Simulation summary

[DFT-r2SCAN] Zn4HfSn3O12 (zinc hafnium tin oxide) (#2) (remark: doubtful: the cell and its end members may not have kept one structure): enthalpy of mixing ΔH_mix from the Pnma end members ZnHfO3 and ZnSnO3 = 0.061 meV atom⁻¹